DFT results

Ga1 In1 O4 Zn1 [R3m], Sb at the Zn position (Sb_Zn), ordered structure, +3 charge state, defect concentration 1×10²⁰ cm⁻³, electron-phonon scattering neglected / HSE06 (partly with r²SCAN force constants) + T-matrix and Boltzmann transport (remark: the same calculation in r2SCAN missed its lab check on dopants that give free carriers; the defect's scattering is probably a little low; the real, disordered material conducts heat much less well) / mean phonon-defect scattering rate from the force-constant change alone (0.5 THz) 0.082 ns⁻¹ / mean phonon-defect scattering rate from the force-constant change alone (1 THz) 1.4 ns⁻¹ / mean phonon-defect scattering rate from the force-constant change alone (1.5 THz) 11 ns⁻¹ / mean phonon-defect scattering rate from the force-constant change alone (2 THz) 67 ns⁻¹ / mean phonon-defect scattering rate from the force-constant change alone (3 THz) 78 ns⁻¹ / mean phonon-defect scattering rate from the force-constant change alone (4 THz) 94 ns⁻¹
BN [F-43m], Sb on B's site, neutral, 1e20 defects/cm³ / HSE06 (partly with r²SCAN force constants) + T-matrix and Boltzmann transport (remark: the same calculation in r2SCAN missed its lab check; from a small supercell, whose images affect the defect strongly) / mean phonon-defect scattering rate from the force-constant change alone (3 THz) 0.64 ns⁻¹ / mean phonon-defect scattering rate from the force-constant change alone (4 THz) 2.2 ns⁻¹ / mean phonon-defect scattering rate from the force-constant change alone (6 THz) 16 ns⁻¹ / mean phonon-defect scattering rate from the force-constant change alone (8 THz) 96 ns⁻¹ / mean phonon-defect scattering rate from the force-constant change alone (12 THz) 230 ns⁻¹ / mean phonon-defect scattering rate from the force-constant change alone (16 THz) 180 ns⁻¹
zinc-blende AlP [F-43m], Cl on P's site, charge +2, no free-carrier scattering, 1e20 defects/cm³ / HSE06 (partly with r²SCAN force constants) + T-matrix and Boltzmann transport (remark: the same calculation in r2SCAN missed its lab check on dopants that give free carriers; the defect's scattering is probably a little low) / mean phonon-defect scattering rate from the force-constant change alone (1 THz) 0.47 ns⁻¹ / mean phonon-defect scattering rate from the force-constant change alone (1.5 THz) 3.5 ns⁻¹ / mean phonon-defect scattering rate from the force-constant change alone (2 THz) 26 ns⁻¹ / mean phonon-defect scattering rate from the force-constant change alone (3 THz) 62 ns⁻¹ / mean phonon-defect scattering rate from the force-constant change alone (4 THz) 27 ns⁻¹ / mean phonon-defect scattering rate from the force-constant change alone (6 THz) 41 ns⁻¹
3C-SiC [F-43m], Rh at the C position (Rh_C), q = +1, defect density 1×10²⁰ cm⁻³, without phonon-carrier scattering / HSE06 (partly with r²SCAN force constants) + T-matrix and Boltzmann transport (remark: the same calculation in r2SCAN missed its lab check on dopants that give free carriers; the defect's scattering is probably a little low; from a small supercell, whose images affect the defect strongly) / mean phonon-defect scattering rate from the force-constant change alone (2 THz) 0.16 ns⁻¹ / mean phonon-defect scattering rate from the force-constant change alone (3 THz) 1.1 ns⁻¹ / mean phonon-defect scattering rate from the force-constant change alone (4 THz) 13 ns⁻¹ / mean phonon-defect scattering rate from the force-constant change alone (6 THz) 42 ns⁻¹ / mean phonon-defect scattering rate from the force-constant change alone (8 THz) 100 ns⁻¹ / mean phonon-defect scattering rate from the force-constant change alone (12 THz) 98 ns⁻¹